DFT results

Calculations on the gas-phase dissociation ZrF(OH)3⁺ → Zr(OH)3⁺ + F with ωB97M-V//ωB97X-D3(BJ) (remark: not checked against measurements) yield a dissociation energy at 0 K of 2.22 eV. Calculations on the gas-phase dissociation Nb(O)Me3⁺ → Nb(O)Me2⁺ + CH3 with ωB97M-V//ωB97X-D3(BJ) (remark: not checked against measurements) yield a dissociation energy at 0 K of 1.14 eV. Calculations on the gas-phase dissociation InMe(SMe)⁺ → In(SMe)⁺ + CH3 with ωB97M-V//ωB97X-D3(BJ) (remark: not checked against measurements) yield a dissociation energy at 0 K of 2.45 eV. Calculations on the gas-phase dissociation WCp(CO)2⁻ → W(CO)2 + Cp⁻ with ωB97M-V//ωB97X-D3(BJ) (remark: not checked against measurements; a ground state's spin is unsure) yield a dissociation energy at 0 K of 4.74 eV. Calculations on the gas-phase dissociation Si(SiH3)2⁻ → Si(SiH3) + SiH3⁻ with ωB97M-V//ωB97X-D3(BJ) (remark: not checked against measurements) yield a dissociation energy at 0 K of 3.24 eV. Calculations on the gas-phase dissociation Y(EtCp)3⁻ → Y(EtCp)2 + EtCp⁻ with ωB97M-V//ωB97X-D3(BJ) (remark: not checked against measurements; more diffuse functions might bind the anion more) yield a dissociation energy at 0 K of 2.69 eV. Calculations on the gas-phase dissociation GaEt2Cl⁺ → GaEt2 + Cl⁺ with ωB97M-V//ωB97X-D3(BJ) (remark: not checked against measurements) yield a dissociation energy at 0 K of 8.98 eV. Calculations on the gas-phase unimolecular decomposition of the SnCl2Br cation to SnClBr + Cl⁺ with ωB97M-V//ωB97X-D3(BJ) (remark: not checked against measurements) yield a dissociation energy at 0 K of 6.37 eV.